Simulation summary

- IrRh3 (space group Pmmm), (110) surface, 4.4 Å film: PBEsol (remark: doubtful) density of states within about 0.2 eV of the Fermi level 1.606 states/eV per atom
- Fe14GaGe (space group No. 65): r2SCAN lattice constant a 6.010 Å, lattice constant b 8.005 Å, lattice constant c 7.979 Å
- SrAg2Te2 (11-20) (space group No. 164), 9.3 Å thick film: HSE06 calculated band gap 2.0 eV
- MgZn3O4 (space group No. 63): r2SCAN volume 12 Å³ per atom
- HfZrSn2S8, (100) film, about 12 Å thick, with Se for the outermost S: optB88-vdW ionization potential 5.9 eV
- Li2PdI6, sodium replacing lithium (NaLi) in a sheet, 1 in every 8 substituted: r2SCAN electron affinity 5.5 eV
- In3Ga2N5 (space group R3m), S substituting for N (site 3 of 5), 6.67% S: HSE06 calculated widest gap near the Fermi level 0.807 eV, calculated gap between filled and empty levels 0.000 eV
- HfZr3Re8 (space group No. 156): PBEsol volume 17 Å³ per atom
- Ta3MoS6Se2 (space group No. 44), niobium replacing tantalum (NbTa) (next to 4 S and 2 Se), 1 in every 6 substituted: r2SCAN+D3(BJ) density of states within about 0.4 eV of the Fermi level 0.506 states/eV per atom
- Rb4ZnP2 (space group No. 166): PET-MAD-S 1.6 (machine-learned potential) shear modulus (Hill average) 6.71 GPa, Young's modulus (Hill average) 17.69 GPa, elastic constant C11 25.61 GPa, elastic constant C12 11.85 GPa, elastic constant C13 8.94 GPa, elastic constant C33 36.46 GPa
- ThFeH6 (space group R-3m), U substituting for Th, 1 in 4: PBEsol net spin moment of the cell 1.999 μB, largest spin moment on one atom 1.948 μB
- AmO2 (space group Fm-3m), N substituting for O, 1 in 16: PBEsol lattice constant a 5.319 Å, mean distance from the doped site to its 4 nearest neighbours 2.280 Å, change in volume per atom -0.473 %
- HfV3Ga2N2 (space group No. 156): PBEsol lattice constant a 2.979 Å, lattice constant c 12.84 Å
- NiCu3 (space group No. 59): BEEF-vdW calculated band gap 0.0 eV [lab value: Cu0.75Ni0.25 (alloy, Fm-3m): band gap = 0 eV (metallic, no gap)]
- NiAs-type aluminum monophosphide (11-20) (space group No. 194), 7.2 Å thick film: r2SCAN+D4 (remark: doubtful: it includes the strain energy of another functional's geometry) surface energy 0.8 J/m²
- SrRhO6I (space group No. 149): r2SCAN lattice constant a 5.209 Å, lattice constant c 5.381 Å